Computed values

LaAu5Zn in I-4m2; r2SCAN meta-GGA; electrons per atom (filled shells, La 5d) 2.3; band centre from the Fermi level (filled shells, La 5d) -3.19 eV; electrons per atom (filled shells, La 4f) 0.2; band centre from the Fermi level (filled shells, La 4f) -2.79 eV; electrons per atom (filled shells, Au 5d) 9.7; band centre from the Fermi level (filled shells, Au 5d) -4.58 eV
CsTi(C$_{2}$O$_{4}$)$_{2}$·5H$_{2}$O in P2$_{1}$/m; r2SCAN+U+rVV10; mean electron mass 4.70 m_e
Pd$_{4}$AuB (palladium gold boride) in C2/c; r2SCAN meta-GGA; elastic constant (C11) 226 GPa; elastic constant (C12) 137 GPa; elastic constant (C13) 148 GPa; elastic constant (C22) 236 GPa; elastic constant (C23) 147 GPa; elastic constant (C33) 215 GPa
Cs2MnSnSe4 in Fddd, 119Sn Mössbauer spectrum; r2SCAN+rVV10; isomer shift against CaSnO3 or SnO2 (Sn) 1.47 mm/s; quadrupole splitting (Sn) 0.12 mm/s; field gradient Vzz (Sn) -1.35 ×10²¹ V/m²; field gradient's asymmetry (Sn) 0.74
CuNi$_{2}$O$_{4}$ (copper nickel oxide) in Fd$\bar{3}$m; r2SCAN+U; site moments (Cu) -0.70 μB; site moments (Ni) 1.20 μB; site moments (O) -0.19 μB
ZnTeO$_{3}$ in Pnma; HSE06 hybrid DFT; calculated band gap 4.63 eV
KMnSe$_{2}$ (potassium manganese selenide) in P$\bar{1}$; HSE06 hybrid DFT; calculated least direct gap 1.10 eV
intermetallic Sc$_{2}$HfIr$_{3}$ in Cmmm; r2SCAN meta-GGA; absorption of a small sphere in water (400 to 700 nm) 17 μm²/μm³; absorption of a small sphere in water (700 to 1350 nm) 4.0 μm²/μm³